Computed values

The reaction Ti-O + NH3 → Ti-NH2 + H-O of one molecule with one Ti-O bond in vitreous TiSi2O6 (product of attack at the Ti of one TiO5 unit, on a typical 1.93 Å bond whose leaving O was shared by 3 Ti at 92° and 128° to it) was studied in r2SCAN+rVV10 (remark: a learned potential made the glass; other bonds change too), where its Ti(attacked)–O(leaving) distance equals 4.22 Å, its Ti–N_mol distance at the attacked Ti equals 2.14 Å, its distance between the N of the molecule and the transferred H equals 3.45 Å and its distance between the leaving O and the transferred H equals 0.97 Å. Within r2SCAN+rVV10, the reaction Ti-O + HCl → Ti-Cl + H-O of one molecule with one Ti-O bond in vitreous TiO2 (initial state with the molecule next to one 1.92 Å bond chosen for a low-lying saddle point, target Ti bound to 5 O, departing O bound to 3 Ti at 101° and 131° from the bond) (remark: a learned potential made the glass) is found to have a Ti(attacked)–O(leaving) distance of 1.97 Å, a Ti–Cl_mol distance at the attacked Ti of 3.18 Å, a distance between the Cl of the molecule and the transferred H of 1.32 Å and a distance between the leaving O and the transferred H of 1.76 Å.